First-principles data

Fe3Co4Ge2 in P-3m1 / GGA-PBEsol / mean current spin polarization ⟨P⟩ (e-ph scattering only) 85 % / max. current spin polarization P_max over all directions (e–ph scattering only) 96 % / magnitude of the mean phonon-limited current spin polarization 85 % / minimum eigenvalue of the electron-phonon resistivity tensor ρe-ph at room temperature 7.73 μΩ cm
tetragonal FeCo8 in I4/mmm, tetragonal / GGA-PBEsol / mean current spin polarization ⟨P⟩ (e-ph scattering only) 93 % / max. current spin polarization P_max over all directions (e–ph scattering only) 94 % / magnitude of the mean phonon-limited current spin polarization 93 % / minimum eigenvalue of the electron-phonon resistivity tensor ρe-ph at room temperature 2.38 μΩ cm
orthorhombic FeCoP in Pnma, orthorhombic / GGA-PBEsol / mean current spin polarization ⟨P⟩ (e-ph scattering only) 87 % / max. current spin polarization P_max over all directions (e–ph scattering only) 94 % / magnitude of the mean phonon-limited current spin polarization 87 % / minimum eigenvalue of the electron-phonon resistivity tensor ρe-ph at room temperature 49.04 μΩ cm
hexagonal MnPtGa in P63/mmc / GGA-PBEsol / mean current spin polarization ⟨P⟩ (e-ph scattering only) 47 % / max. current spin polarization P_max over all directions (e–ph scattering only) 69 % / magnitude of the mean phonon-limited current spin polarization 47 % / minimum eigenvalue of the electron-phonon resistivity tensor ρe-ph at room temperature 12.56 μΩ cm
cubic TaMnCo4 in F-43m, cubic / GGA-PBEsol / mean current spin polarization ⟨P⟩ (e-ph scattering only) 65 % / max. current spin polarization P_max over all directions (e–ph scattering only) 65 % / magnitude of the mean phonon-limited current spin polarization 65 % / minimum eigenvalue of the electron-phonon resistivity tensor ρe-ph at room temperature 32.44 μΩ cm
orthorhombic ZrFeAl in Amm2, orthorhombic / GGA-PBEsol / mean current spin polarization ⟨P⟩ (e-ph scattering only) -2 % / max. current spin polarization P_max over all directions (e–ph scattering only) 11 % / magnitude of the mean phonon-limited current spin polarization 2 % / minimum eigenvalue of the electron-phonon resistivity tensor ρe-ph at room temperature 111.46 μΩ cm
monoclinic Fe6Ga2Al in C2/m, monoclinic / GGA-PBEsol / mean current spin polarization ⟨P⟩ (e-ph scattering only) 77 % / max. current spin polarization P_max over all directions (e–ph scattering only) 87 % / magnitude of the mean phonon-limited current spin polarization 77 % / minimum eigenvalue of the electron-phonon resistivity tensor ρe-ph at room temperature 10.88 μΩ cm
tetragonal YFe8Al4 in I4/mmm, tetragonal / GGA-PBEsol / mean current spin polarization ⟨P⟩ (e-ph scattering only) 36 % / max. current spin polarization P_max over all directions (e–ph scattering only) 49 % / magnitude of the mean phonon-limited current spin polarization 36 % / minimum eigenvalue of the electron-phonon resistivity tensor ρe-ph at room temperature 60.33 μΩ cm